Calculated properties

crystal & symmetry & case & functional & result \\
\hline
TlPbTeI & Cmc21 & - & r2SCAN+rVV10 & net spin moment 0.00 μ_B/atom \\
CsTlI2 & P4/mmm & - & r2SCAN+rVV10 & volume per atom 41.5 A^3/atom \\
BiSbCl4 & I4 & - & HSE & calculated Eg 0.75 eV \\
CaAlVO5 & C2/c & - & r2SCAN+rVV10 & volume per atom 11.4 A^3/atom \\
Au2GeS3 & Cmc21 & - & HSE & calculated Eg^dir 1.41 eV \\
AcP & Fm-3m & - & PBE with spin-orbit coupling & inversion energy at the PBE level (positive for normal, negative for inverted ordering) -0.02 eV \\
wolframite-type ZnMoO4 & - & - & r2SCAN, of the electrons alone, at long wavelengths & birefringence magnitude 0.230; refraction index 2.349 \\
Na2TiN2 & C2/c & temperature: 300 & r²SCAN & largest eigenvalue of κ_lat (r2SCAN, phonon BTE, T = 300 K) 13.12 W/m-K; minimum principal component of κph(300 K) from the BTE at the r²SCAN level 3.44 W/m-K; κL,max/κL,min at 300 K (r2SCAN, BTE) 3.81; direction-averaged phonon thermal conductivity of the isotopically pure crystal at 300 K from the Boltzmann transport equation with r2SCAN 6.87 W/m-K; r2SCAN Boltzmann-equation mean phonon linewidth relative to frequency at 300 K 2.9 %; Λ at κ_cum/κL = 0.5 (r2SCAN phonon BTE, 300 K) 9.0 nm \\